{"compound": "a-SiO2 with OH:Si = 1:6 (Si36O75H6 cell)", "system": "one triplet O2 molecule, lowest-energy interstitial site of one cell, centre 2.93 Å from the nearest pristine host atom, shortest contact with the host O···H 2.77 Å", "method": "r2SCAN on r2SCAN+rVV10 geometries", "remark": "not checked against measurements; the glass is a bond-switching model; the search can miss sites where the gas takes an electron or reacts", "ΔE_sol (free gas → dissolved state, negative if exothermic) [eV]": -0.06}
{"compound": "the reaction cyclo[CH(SiH2)CHCHCHCH]* → (Cp)* + SiH2* on Si-terminated CoSi2(111)", "method": "RPBE//rev-vdW-DF2", "remark": "not checked against measurements", "reaction energy E_rxn, non-interacting separate adsorbates [eV]": -0.17}
{"compound": "aqueous equilibrium [Fe(H2O)6]²⁺ + C2H4O7P2⁴⁻ ⇌ [Fe(C2H4O7P2)(H2O)4]²⁻ + 2 H2O", "system": "ligand, in any protonation state: 1-hydroxyethane-1,1-diphosphonate", "method": "ωB97M-V/C-PCM//B3LYP-D4 with no outer waters", "remark": "the same calculation in ωB97M-V/SMD missed its lab check", "log₁₀ K_bind (25 °C)": 43.1}
{"compound": "Ga-doped, O-deficient tetragonal Hf0.5Zr0.5O2 (P42/nmc) with Ga on 6.25% of cation sites and compensating vacancies on 1.56% of O sites", "system": "film constrained in plane to the (001) net of the polar phase, biaxially strained by -1%, own lowest-energy orientation, alloy modeled by one Hf15Zr15Ga2O63 SQS", "method": "r2SCAN+rVV10", "mean Born effective charge on Ga atoms [e]": 3.30, "mean Born effective charge on Hf atoms [e]": 5.25, "mean Born effective charge on Zr atoms [e]": 5.37, "mean Born effective charge on O atoms [e]": -2.63}
{"compound": "OH-terminated amorphous Al2O3 (7.2 OH nm⁻²)", "system": "reaction MoCl5 → MoCl4* + Cl* at a full inhibitor layer of pyrrole (bound by pyrrole + OH* → C4H4N* + H2O; 2.7 per nm²), supercell area 1.11 nm², p_gas = 10 Pa", "method": "transition-state theory on r2SCAN+rVV10", "remark": "not checked against measurements; one patch of a glass that a learned potential made; the slab has a lower form; with estimated vibrations", "log₁₀ of the Arrhenius prefactor for the surface reaction starting from the adsorbed state, in s⁻¹, at 400 °C": 13.2, "log10 of the rate constant from the adsorbed state in s⁻¹ at 400 °C": 4.6}
{"compound": "adsorbed SiCl3N(CH3)2 on Si-terminated C54-TiSi2(111)", "method": "rev-vdW-DF2", "remark": "this method missed its lab check", "adsorption energy (negative values indicate binding) [eV]": -0.67, "E_f vs. CH4(g), NH3(g), SiH4(g), HCl(g) and H2(g) [eV]": -1.75}
{"compound": "CO/α-MoO3(010) adsorption system, bare surface", "system": "coverage 0.77 per nm², reacted: CO2 (with O from the surface, unbound)", "method": "HSE06-D3//r2SCAN+rVV10", "remark": "other products may be lower", "adsorption energy of the reacted state relative to the gas-phase molecule (negative if exothermic) [eV]": -0.66}
{"compound": "bare Ru(0001)", "system": "reaction HfI4 → HfI3* + I* at a full inhibitor layer of butylphosphonic acid (bound by BuPO3H2 → PC4H10O3* + ½ H2; 5.7 per nm²), 1.57 nm² cell", "method": "rev-vdW-DF2//r2SCAN+rVV10", "remark": "not checked against measurements; from a constrained structure, not a true saddle; the inhibitors move aside, over an unknown barrier; the reference layer relaxed to a lower form", "transition-state energy relative to the separated reactants [eV]": 6.26, "Ea from the adsorbed state [eV]": 6.76, "transition-state energy difference between the inhibited and uninhibited surfaces (inhibited − uninhibited, each at its best site) [eV]": 11.20}
{"compound": "adsorbate cyclo[CCHCHCHCH] on a CoAl(110) slab with Al and Co both in the terminating layer", "method": "r2SCAN+rVV10//rev-vdW-DF2", "remark": "the same calculation in rev-vdW-DF2 missed its lab check; the slab's lower magnetic state isn't used", "ΔEf [CH4(g)/H2(g) reference] [eV]": 6.30}
{"compound": "gaseous ZrF2(NMe2)2", "system": "name: bis(dimethylamido)difluorozirconium", "method": "B2GP-PLYP-D3(BJ)//ωB97X-D3(BJ)", "remark": "not checked against measurements; the ion is at best metastable", "vertical detachment energy of the anion [eV]": 1.09}
{"compound": "reaction AlH2(N(CH3)3)* → AlH2* + N(CH3)3* on Al-terminated γ-TiAl(110)", "method": "harmonic transition-state theory on RPBE//rev-vdW-DF2", "log10(kf/s⁻¹) at 200 °C": 8.6, "log10(kf/s⁻¹) at 300 °C": 9.5, "log10(kf/s⁻¹) at 400 °C": 10.1, "log10 of the site-normalized backward rate constant in s⁻¹ at unit coverages, 300 °C": 9.5}
{"compound": "polar orthorhombic (Pca21) ZrO2 with La on 3.12% of the cation sites and F on 1.56% of the anion sites", "system": "stress-free, one quasi-random Zr31LaO63F cell", "method": "r2SCAN+rVV10", "remark": "not checked against measurements", "Hill-averaged bulk modulus [GPa]": 205, "G_VRH [GPa]": 104}
{"compound": "2H-WSe2", "system": "interstitial H atom complexed with a substitutional O impurity at the Se site, 2H polytype, at the measured lattice, charge +1, atom: Se with 3 W at 2.52 Å and 1 O at 2.86 Å, 2.9 Å from the defect", "method": "PBEsol ΔSCF on r2SCAN geometries", "remark": "such values missed their lab check, which had only other elements", "Se 3d core-electron binding energy shift (ΔCEBE) relative to the pristine lattice [eV]": 0.43}
{"compound": "reaction MoH2Cp2* → MoHCp2* + H* on Mo(110) precovered with 1.1 (Cp) per nm²", "system": "simulation cell of 1.75 nm² in the surface plane", "method": "r2SCAN+rVV10//rev-vdW-DF2", "remark": "the same calculation in rev-vdW-DF2 missed its lab check on clean surfaces' barriers; it may split as it lands; the barrier may be far too high, as the path may not begin at the reactant's lowest pose; only an estimate, as no saddle converged", "activation energy from the adsorbed reactant [eV]": 0.40}
{"compound": "fragmentation of adsorbed CH3CH(CH3)NC(CH2)NCH(CH3)CH3 into CH3CH(CH3)NCCH2 and CH3CH(CH3)N adspecies on Si-terminated NiSi2(111)", "method": "r2SCAN+rVV10//rev-vdW-DF2", "remark": "the same calculation in rev-vdW-DF2 missed its lab check", "activation energy from the adsorbed reactant [eV]": 1.06}
{"compound": "ZrO2(-111) (monoclinic, clean surface)", "system": "ordered monolayer of the amine C4H11N (R-NH2 → RNH2*, R = butyl), coverage 2.25 molecules nm⁻², 1 per surface cell", "method": "optB88-vdW on rev-vdW-DF2 geometries", "remark": "this kind of calculation missed its lab check; such changes were mostly too negative", "ΔΦ (vacuum level shift, no band bending) [eV]": -1.35}
{"compound": "aqueous-phase oxidation of the Ge-H bond in the GeH2(GeH3)-H cluster model of Ge by the HO2⁻ anion", "system": "etchant conc. 1 M, single-step oxidation, 3 added explicit H₂O", "method": "ωB97M-V/SMD//B3LYP-D4", "remark": "this method missed its lab check; probably too high, as this functional overestimates saddles with a long O-O bond", "electronic energy of the transition state relative to the separated reactants (Ge-O forms, H-O forms, Ge-H breaks and O-O breaks) [kJ/mol]": 97.7}
{"compound": "Zr-alloyed RP Sr2TiO4 (1 Ti → Zr per 4 f.u.)", "system": "stress-free, space group P4/m, the ideal Ruddlesden-Popper cell's axes a ≤ b, single domain at 0 K and fixed strain", "method": "LDA", "remark": "the same calculation in r2SCAN+rVV10 missed its lab check", "isotropic average of the static dielectric tensor": 60.8, "εs along a": 82.1, "static dielectric constant along b": 82.1, "static dielectric constant along c": 18.3}
{"compound": "pristine p(2×2)-reconstructed Si(100) with buckled dimers", "system": "I atom (in I3Ti; bonded to Ti) of reacted TiI4 (split into I3Ti (on Si) and I (on Si)), surface coverage 0.85 nm⁻²", "method": "r2SCAN on r2SCAN+rVV10 geometries", "remark": "other products may be lower", "atoms-in-molecules (AIM) charge on I in the ground state [e]": -0.40}
{"compound": "calcium- and hafnium-codoped wurtzite AlN, with 16.7% and 16.7% of cation sites occupied, respectively", "system": "(0001)-oriented film at +3% biaxial strain, single Al32Ca8Hf8N48 special quasirandom structure, monodomain", "method": "r²SCAN", "remark": "not checked against measurements", "elastic constant C11 [GPa]": 243, "elastic constant C12 [GPa]": 107, "elastic constant C13 [GPa]": 105, "elastic constant C33 [GPa]": 173, "elastic constant C44 [GPa]": 99}
{"compound": "atomic H adsorbed on Rh(211) precovered with 2.2 (Cp) per nm²", "system": "1.78 nm² cell", "method": "rev-vdW-DF2", "remark": "this method missed its lab check on clean surfaces; the clean surface's cell may differ in width", "ΔE_ads relative to the clean surface (positive = weaker adsorption) [eV]": 0.07}
{"compound": "clean Cu(111)", "system": "reaction aniline → NHPh* + H* (by N-H scission), supercell area 0.88 nm², p_gas = 10 Pa", "method": "transition-state theory on r2SCAN+rVV10", "remark": "this method missed its lab check on sticking probabilities", "Arrhenius activation energy referenced to the adsorbed state at 250 °C [eV]": 1.00, "log₁₀ of the Arrhenius prefactor for the surface reaction starting from the adsorbed state, in s⁻¹, at 250 °C": 12.5, "log10 of the rate constant from the adsorbed state in s⁻¹ at 250 °C": 2.9, "log10(k_−1/s⁻¹) for the reverse step at 250 °C": 5.4, "log10 γ (γ = reaction probability per collision) at 250 °C": -3.9}
{"compound": "wurtzite BeO", "system": "interstitial H atom, charge state +1, free-carrier scattering neglected, defect concentration 1 × 10²⁰ cm⁻³, T = 300 K, RTA", "method": "HSE06 (partly with r2SCAN force constants) + T-matrix and Boltzmann transport", "remark": "the same calculation in r2SCAN missed its lab check on dopants that give free carriers; the defect's scattering is probably a little low; rough, as an atom is too loosely held to be harmonic", "frequency at which the cumulative κL reaches 50% of its total [THz]": 9.8, "MFP at the 50% point of the phonon thermal conductivity accumulation function [nm]": 47}
{"compound": "Cl⁻ formation from gaseous GeH3Cl by electron-induced ion-pair dissociation, leaving GeH3⁺", "method": "B2GP-PLYP-D3(BJ)//ωB97X-D3(BJ)", "remark": "not checked against measurements", "0 K thermochemical limit for the reaction [eV]": 8.47}